DFT results

At the ωB97M-V/C-PCM//B3LYP-D4 level, Si-O bond breaking by F⁻(aq) in a cluster model of hydrogen silsesquioxane (SiH(OSiH3)2-OSiH3) (3 additional explicit water molecules, 1 M etchant, associative mechanism) (remark: this method missed its lab check) shows a G(reactant complex) − G(separated reactants) at 25 °C of 45.1 kJ/mol, a Gibbs free energy of the intermediate (adduct) relative to the separated reactants at 25 °C of 24.3 kJ/mol, a ΔG‡(TS2) with respect to the separated reactants for Si–O bond scission at 25 °C of 66.5 kJ/mol and a ΔG(separated reactants → product complex) at 25 °C of 32.0 kJ/mol.
According to LC-ωPBE-D3(BJ)/SMD//B3LYP-D4, water attack facilitated by NH3(aq) on the SiN_x model cluster Si(NH2)2F-NHSiH3 with rupture of the Si–N bond (3 additional explicit water molecules, 1 M etchant, associative mechanism) (remark: this method missed its lab check) has a G(reactant complex) − G(separated reactants) at 25 °C of 27.0 kJ/mol, a ΔG_TS1 referenced to the separate reactants (Si–O bond making and H transfer, T = 25 °C) of 49.8 kJ/mol, a G(first intermediate, adduct) − G(separated reactants) at 25 °C of 20.7 kJ/mol, a Gibbs free energy of the second intermediate (adduct) relative to the separated reactants at 25 °C of -19.6 kJ/mol, a G(INT3, adduct) − G(separated reactants) at 25 °C of -1.3 kJ/mol and a Gibbs free energy change at 25 °C from the separated reactants to transition state 4 (H-transfer step) of 24.3 kJ/mol.
According to LC-ωPBE-D3(BJ)/SMD//B3LYP-D4, Si–H cleavage of Si(OH)F2-H by F⁻ (in water) (3 additional explicit water molecules, 1 M etchant, associative mechanism) (remark: this method missed its lab check) has a G(reactant complex) − G(separated reactants) at 25 °C of 19.1 kJ/mol, a Gibbs free energy of the intermediate (adduct) relative to the separated reactants at 25 °C of -6.8 kJ/mol, a Gibbs energy of the second transition state relative to the separated reactants (Si-O forms, Si-H breaks and 3 H transfers, 25 °C) of 88.2 kJ/mol and a ΔG(separated reactants → product complex) at 25 °C of -92.1 kJ/mol.
According to LC-ωPBE-D3(BJ)/SMD//B3LYP-D4, the aqueous oxidation of the Si-Si bond of Si(OH)-Si under the dimer of a nine-atom cage cut from Si(100) and capped with H (a cluster model of silicon) by HO2⁻ (3 extra explicit H2O, [etchant] = 1 M, multistep oxidation pathway) (remark: this method missed its lab check) has a G(reactant complex) − G(separated reactants) at 25 °C of -17.1 kJ/mol, a ΔG of TS1 for Si-O bond formation at 25 °C with respect to the separate reactants of 19.9 kJ/mol, a Gibbs free energy of the intermediate (adduct) relative to the separated reactants at 25 °C of 8.8 kJ/mol, a G_rel of TS2 (Si–O formation + Si–Si scission + O–O scission + H transfer, 25 °C, zero at isolated reactants) of 41.0 kJ/mol and a ΔG(separated reactants → product complex) at 25 °C of -506.6 kJ/mol.